compound & symmetry & case & method & remark & result \\
\hline
Mn4P3 & C2/m & at 6 GPa & HSE06 & - & net spin moment 1.64 Bohr magnetons per atom \\
Hf$_{15}$Ru & Pm-3m & - & PET-OMat-S (machine-learned potential) & without LO-TO splitting & highest optical phonon frequency at Γ 147 cm^-1 \\
Pb$_4$CdS$_3$Se$_2$ & R3m & - & r2SCAN & - & calculated VBM–CBM gap 0.83 eV \\
FrCrS$_2$ & R-3m & parallel spin alignment & PBEsol & - & maximum local spin moment 2.750 Bohr magnetons \\